At the rVV10 level, GeSe6Sn2 (R-3, rhombohedral) shows a bulk modulus K of 35 GPa.

At the PET-MAD-S 1.6 (machine-learned potential) level, Pb9SiSn2 (P3m1, trigonal) shows a bulk modulus K of 35 GPa.

At the MACE-MPA-0 (machine-learned potential) level, NiSiTa (F-43m, cubic) shows a bulk modulus K of 233 GPa.

At the DFT (PBEsol) level, Li2TlPO4 (I-42m) shows a bulk modulus K of 65 GPa.

At the r2SCAN meta-GGA level, CdHg3Te4 (I-42m) shows a bulk modulus K of 40 GPa.

At the PET-OMat-S (machine-learned potential) level, Na4CuNCl2 (Immm) shows a bulk modulus K of 30 GPa.

According to DFT (PBEsol), AgGaTiZn (Pmmm, orthorhombic) has a bulk modulus K of 119 GPa.

According to PET-OMAD-S+D3(BJ) (machine-learned potential), AgCsMgS2 (Cmme, orthorhombic) has a bulk modulus K of 28 GPa.